DFT results

When GaAl3N3P (Cm) (-1.5% biaxial strain parallel to (010)) is calculated with HSE, the cell volume per atom is 13 Å^3/atom. We ran r²SCAN on full-Heusler ScPd2Sn (+1% uniaxial strain parallel to [001]) and found that its in-plane ρλ product is 14.27 10⁻¹⁶ Ω m², its (ρλ)_c is 13.84 10⁻¹⁶ Ω m², its strain-induced change in total energy is 0.239 meV/atom and its stress along the uniaxial loading direction (positive for tension) is 0.434 GPa. We ran HSE on wurtsalt ZnZrN2 (P3m1) (+3% biaxial strain in the (0001) plane) and found that its calculated band gap E_g is 3.2 eV. When SrCo2P2 (P3_221) (with the lattice vectors of SrIr2P2) is calculated with SevenNet-l3i5 (machine-learned potential), the lowest zone-center optical phonon frequency (negative if imaginary) is -58.77 cm^-1. When Li2HOCl (P4mm) is calculated with optB88-vdW, the electron effective mass is 0.49 m0. When SrCaZn2Te2O10 (C2) is calculated with GGA-PBEsol, the cell volume per atom is 13 Å^3/atom. When CaMg2NSb (P4/mmm) is calculated with DFT-LDA, the median ħω of optical transitions is 2.584 eV. We ran AFQMC on BaCaTe2 (P4/mmm) and found that its E_coh per atom is 4.028 eV atom⁻¹.